First-principles data

Compound, Symmetry, Theory, Result
YErCBr₂, P3m1, r2SCAN+rVV10, "basal-plane hole effective mass 1.4 m₀; c-axis hole mass mh,c 24 m₀"
Sn₂Pt₂AcLi, P3̄m1, DFT-r2SCAN, "optical dielectric constant (real part, 633 nm) -6.1; imaginary part of the dielectric function at 633 nm 12"
ThPbK₂S₄, P2/m, r2SCAN+rVV10, E(VB) − E(VB−1) 0.73 eV
La3Sn4, Cmcm, DFT-r2SCAN, per-atom electron population of the occupied Sn(5p) states 2.7; Sn 5p-band center vs. EF (occupied states) -1.94 eV
Ti₂HfAg₂S₆, P3̄1m, DFT-r2SCAN, formation energy relative to the convex hull 65 meV atom⁻¹; cohesive energy 4.81 eV/atom; ρ_calc 5.30 g/cm3; E_form (SOC) -1.245 eV/atom
FeCuK₂Cl₆, Fm3̄m, DFT-HSE06, calculated Eg (direct) 1.68 eV
Pd₂Mg₂La, I4/mmm, DFT-r2SCAN, Im ε_inter at ħω = 0.5 eV 85; Im ε_inter at ħω = 0.75 eV 74; Im ε_inter at ħω = 1 eV 37; Im ε_inter at ħω = 1.25 eV 20; Im ε_inter at ħω = 1.5 eV 13; Im ε_inter at ħω = 2 eV 9.1
AgK₂Sb, Cmcm, r2SCAN+rVV10, calculated minimum direct band gap with spin-orbit coupling 1.57 eV
PuU₃Rb₄S₁₂, Im3̄m, r2SCAN+rVV10, DOS effective mass md* of the conduction band 9.6 m₀; effective density of states for electrons at T = 300 K 7.4e+20 cm⁻³; E(next same-spin CB) − E(lowest CB) 0.00 eV; hole eff. mass 0.81 m₀; valence-band density-of-states effective mass 3.1 m₀; valence band effective density of states Nv at 300 K 1.4e+20 cm⁻³
Zn₂LiRb₃F₈, P3̄m1, DFT-HSE06, calculated band gap Eg 7.24 eV
YH₂Cl, R3̄m, r2SCAN+rVV10, DOS effective mass md* of the conduction band 3.7 m₀; effective density of states for electrons at T = 300 K 1.8e+20 cm⁻³; energy separation between the two lowest conduction bands 0.21 eV; hole eff. mass 0.26 m₀; valence-band density-of-states effective mass 0.81 m₀; valence band effective density of states Nv at 300 K 1.8e+19 cm⁻³
Ba2InZrS5, Cmc21, r2SCAN+rVV10, shear modulus G 26.1 GPa; elastic modulus 66.0 GPa; lateral contraction ratio ν 0.26; ρ_calc 4.63 g/cm3; bulk modulus 45.6 GPa; universal anisotropy factor AU 0.40
L12 Pd₃Fe, Pm3̄m, DFT-r2SCAN, unscreened Drude plasma energy 5.63 eV; plasmonic quality factor −ε1/ε2 at 633 nm 0.38; solar energy absorption of an opaque layer 32 %; luminous transmittance of a 10 nm thick film 16 %; average interband ε₂ between 800 and 2500 nm 41
C₁₂H₂₂B₁₂Cl₁₂N₄, P1̄, r2SCAN+rVV10, E(VB) − E(VB−1) 0.01 eV
SnMg₂Br₆, P3̄1m, r2SCAN+rVV10, me* in the ab plane 0.54 m₀; me* along c 14 m₀
Cu₂VO₇P, Cm, DFT-r2SCAN, net magnetic moment μ 0.00 μB/atom